DFT results

- tetragonal ZrAl in P4/mmm, -0.8% [001] uniaxial strain: EAM (force field) energy relative to the unstrained cell 0.087 meV/atom, uniaxial stress, positive in tension -0.162 GPa
- MgNi4S6 in R-3: DFT-PBEsol lowest optical phonon at the zone centre (negative if imaginary) 125.3 cm⁻¹
- cubic Li2RhGa in F-43m: DFT-PBE lowest optical phonon at the zone centre (negative if imaginary) 168.7 cm⁻¹
- rhombohedral ordered LiTa0.5Nb0.5O3 in R3, under 6 GPa: DFT (r2SCAN) (remark: doubtful: the result may have an error that comes from the set-up or the analysis) electron effective mass 1.44 electron masses
- trigonal GaAl2Sb3 in P3m1, +1.6% (10-10) biaxial strain: PET-OMAD-S+D3(BJ) (machine-learned potential) lowest optical phonon at the zone centre (negative if imaginary) 42.14 cm⁻¹
- monoclinic ordered PtS1.25Se0.75 in Cm: HSE06@PBE calculated smallest direct gap 1.513 eV
- TaC in F-43m: DFT-PBE density 11.35 g/cm³, mean distance to the nearest neighbour 2.093 Å, lattice constant a 4.833 Å, mean distance from the Ta site to its 4 nearest neighbours 2.093 Å; vs experiment: TaC (fcc, Fm-3m): density = 14.5 g/cm³
- Al4InN5 in R-3m: DFT-PBEsol hole mass (harmonic mean over directions) 0.644 m_e